First-principles data

Sn2Pb2SeS3 (P4/mmm)
functional: BLYP
Debye temperature from elastic constants: 230.1 K

SrMgO4 (P21/c)
functional: SevenNet-0 (machine-learned potential)
Debye temperature from elastic constants: 347.0 K

Ga2Al2As3Sb (Pmm2)
functional: GFN1-xTB (tight binding)
Debye temperature from elastic constants: 272.8 K

TiMoN2 (P-6m2)
functional: PBEsol
Debye temperature from elastic constants: 858.6 K